First-principles data

| formula | case | method | remark | result |
|---|---|---|---|---|
| amorphous Ga-Zn oxide (Ga:Zn = 2:1) | Ga atom (neighbours O at 1.79, 1.84, 1.88 and 1.90 Å; nearest metal Zn at 2.89 Å; 2.29 Å from the defect) at interstitial H (charge +1; as a hydroxyl; nearest metals Ga at 2.3 Å, Zn at 2.4 Å, Ga at 2.5 Å, Ga at 2.5 Å and Zn at 2.6 Å) | LAK on r2SCAN geometries | such values missed their lab check; a learned potential made the glass; the sign means little, as η is near 1 | C_Q (e²qQ/h) of ⁷¹Ga 16.0 MHz; ηQ 0.90 |
| amorphous In-Ga oxide (In:Ga = 1:5) | Ga atom (bonded to 4 O; 2.41 Å from the defect) at an O vacancy holding one H (charge -1; as H on metal; the missing O was bonded to 3 Ga; nearest metals Ga at 1.4 Å, Ga at 1.9 Å, Ga at 2.0 Å, Ga at 3.2 Å and Ga at 3.5 Å) | LAK on r2SCAN geometries | such values missed their lab check; a learned potential made the glass; metals trap two of the electrons, and in HSE06 such forms are almost never as stable as charge +1; the sign means little, as η is near 1 | C_Q (e²qQ/h) of ⁷¹Ga -12.9 MHz |
| a-InGaZnO (In:Ga:Zn = 1:2:1) | Ga atom (with a share of the trapped electrons; neighbours O at 1.89, 1.94 and 1.95 Å; nearest metal In at 2.81 Å; 1.81 Å from the defect) at an O vacancy with one H 3.9 Å away (charge -1; as H on metal; the missing O was bonded to 1 In, 2 Ga and 1 Zn; the metals nearest to the vacant site are Ga at 1.8 Å, In at 2.0 Å, In at 2.2 Å, Zn at 2.5 Å and In at 3.2 Å) | LAK on r2SCAN geometries | such values missed their lab check; a learned potential made the glass; the structure isn't a minimum in HSE06; metals trap two of the electrons, and in HSE06 such forms are almost never as stable as charge +1 | C_Q (e²qQ/h) of ⁷¹Ga -20.0 MHz; ηQ 0.53 |
| Ga₂O₃ in the amorphous phase | Ga atom (bonded to 4 O; 3.99 Å from the defect) at an O vacancy holding one H (charge +1; as H on metal; the missing O was bonded to 3 Ga; nearest metals Ga at 1.9 Å, Ga at 2.2 Å, Ga at 2.2 Å, Ga at 3.2 Å and Ga at 3.4 Å) | HSE06 on r2SCAN geometries | such values missed their lab check; a learned potential made the glass | C_Q (e²qQ/h) of ⁷¹Ga 13.6 MHz |
| amorphous gallium zinc oxide with an atomic Ga:Zn ratio of 1:1 | Ga atom (bonded to 4 O; 2.71 Å from the defect) at interstitial H (charge +1; as a hydroxyl; nearest metals Zn at 2.4 Å, Zn at 2.4 Å, Zn at 2.6 Å, Ga at 2.7 Å and Zn at 2.7 Å) | r2SCAN meta-GGA | such values missed their lab check; a learned potential made the glass; includes a lasting rearrangement of the glass | C_Q (e²qQ/h) of ⁷¹Ga 9.4 MHz; ηQ 0.88 |
| amorphous In-Ga-Zn oxide (In:Ga:Zn = 3:2:1) | Ga atom (with a share of the trapped electrons; neighbours O at 1.88, 1.91 and 1.98 Å; nearest metal In at 2.63 Å; 1.59 Å from the defect) at an O vacancy holding one H (charge -1; as H on metal; the missing O was bonded to 2 In, 1 Ga and 1 Zn; nearest metals Ga at 1.6 Å, In at 2.1 Å, In at 2.2 Å, Zn at 2.9 Å and Zn at 3.0 Å) | HSE06 on r2SCAN geometries | such values missed their lab check; a learned potential made the glass; it may ionize in a larger cell; metals trap two of the electrons, and in HSE06 such forms are almost never as stable as charge +1 | C_Q (e²qQ/h) of ⁷¹Ga 19.9 MHz; ηQ 0.75 |
| amorphous In-Ga-Zn oxide (In:Ga:Zn = 1:4:1) | Ga atom (bonded to 5 O at 1.88 to 2.03 Å), defect-free, quenched sample 8 | r2SCAN with semicore states | such values missed their lab check; a learned potential made the glass; the sign means little, as η is near 1 | C_Q (e²qQ/h) of ⁷¹Ga -21.9 MHz |
| a-InGaZnO (In:Ga:Zn = 2:3:1) | Ga atom (bonded to 4 O; 3.62 Å from the defect) at interstitial H (charge -1; as H on metal; nearest metals Ga at 1.7 Å, Zn at 1.7 Å, Ga at 2.5 Å, In at 3.5 Å and In at 3.6 Å) | LAK on r2SCAN geometries | such values missed their lab check; a learned potential made the glass; usually not the lowest form at this charge; includes a lasting rearrangement of the glass; the sign means little, as η is near 1 | C_Q (e²qQ/h) of ⁷¹Ga -23.4 MHz |
| amorphous gallium zinc oxide with an atomic Ga:Zn ratio of 5:1 | Ga atom (bonded to 5 O; to 6 O without the defect; 3.38 Å from the defect) at an O vacancy holding one H (charge +1; as H on metal; the missing O was bonded to 3 Ga; nearest metals Ga at 1.7 Å, Ga at 1.8 Å, Ga at 2.6 Å, Ga at 3.3 Å and Ga at 3.4 Å) | HSE06 on r2SCAN geometries | such values missed their lab check; a learned potential made the glass; includes a lasting rearrangement of the glass | C_Q (e²qQ/h) of ⁷¹Ga 24.8 MHz |
| amorphous indium gallium oxide with an atomic In:Ga ratio of 1:2 | Ga atom (bonded to 5 O; 2.66 Å from the defect) at interstitial H (charge +1; as a hydroxyl; nearest metals Ga at 2.3 Å, Ga at 2.7 Å, In at 2.7 Å, Ga at 2.8 Å and Ga at 2.9 Å) | HSE06 on r2SCAN geometries | such values missed their lab check; a learned potential made the glass; includes a lasting rearrangement of the glass | C_Q (e²qQ/h) of ⁷¹Ga 26.4 MHz |
| amorphous indium gallium oxide with an atomic In:Ga ratio of 1:1 | Ga atom (with a share of the trapped electrons; neighbours O at 1.84, 1.94, 2.06 and 2.21 Å; nearest metal In at 2.69 Å; 1.7 Å from the defect) at an O vacancy holding one H (charge -1; as H on metal; the missing O was bonded to 3 In and 1 Ga; nearest metals Ga at 1.7 Å, In at 2.0 Å, In at 2.4 Å, In at 2.7 Å and In at 2.9 Å) | LAK on r2SCAN geometries | such values missed their lab check; a learned potential made the glass; the structure isn't a minimum in HSE06; it may ionize in a larger cell; metals trap two of the electrons, and in HSE06 such forms are almost never as stable as charge +1 | C_Q (e²qQ/h) of ⁷¹Ga 22.4 MHz; ηQ 0.89 |
| amorphous In-Ga-Zn oxide (In:Ga:Zn = 2:1:3) | Ga atom (bonded to 4 O at 1.82 to 1.87 Å), defect-free, quenched sample 5 | r2SCAN with semicore states | such values missed their lab check; a learned potential made the glass | C_Q (e²qQ/h) of ⁷¹Ga -17.7 MHz |
| amorphous indium gallium oxide with an atomic In:Ga ratio of 2:1 | Ga atom (bonded to 6 O at 1.90 to 2.21 Å), non-defective cell, melt-quench realization 6 | r2SCAN with semicore states | such values missed their lab check; a learned potential made the glass | C_Q (e²qQ/h) of ⁷¹Ga 17.2 MHz |
| amorphous indium gallium oxide with an atomic In:Ga ratio of 3:1 | Ga atom (bonded to 5 O at 1.87 to 2.07 Å), non-defective cell, melt-quench realization 5 | LAK on r2SCAN geometries | such values missed their lab check; a learned potential made the glass | C_Q (e²qQ/h) of ⁷¹Ga -24.9 MHz |
| a-InGaZnO (In:Ga:Zn = 1:1:2) | Ga atom (bonded to 4 O; 3.35 Å from the defect) at an O vacancy (charge +2; the missing O was bonded to 2 In and 2 Zn; nearest metals Zn at 1.8 Å, In at 2.3 Å, In at 2.3 Å, Zn at 2.8 Å and Ga at 3.3 Å) | HSE06 on r2SCAN geometries | such values missed their lab check; a learned potential made the glass; the sign means little, as η is near 1 | C_Q (e²qQ/h) of ⁷¹Ga 19.9 MHz |
| non-crystalline InGaZnO₄ formed by cooling at 3 kelvin per picosecond | Ga atom (bonded to 5 O at 1.87 to 2.14 Å), non-defective cell, melt-quench realization 6 | LAK on r2SCAN geometries | such values missed their lab check; a learned potential made the glass | C_Q (e²qQ/h) of ⁷¹Ga -17.4 MHz |